Na2Si2O5 with an amorphous structure, reaction Na-O + NH3 → Na-NH2 + H-O of one molecule with one Na-O bond, for one 2.27 Å bond chosen for a low-energy transition state, attacked Na bonded to 4 O, leaving O bonded to 1 Si and 3 Na at 88°, 120° and 139° to that bond by PBE0-D3(BJ) on r2SCAN+rVV10 geometries (remark: barely checked against measurements; a learned potential made the glass; other bonds change too; probably about 0.2 eV too low, to judge by coupled cluster on molecules; the search is unsure in glasses with a metal; includes a lasting rearrangement of the glass; a higher saddle may lie on the way) → ΔE‡ (relative to the separated gas molecule and glass) 0.38 eV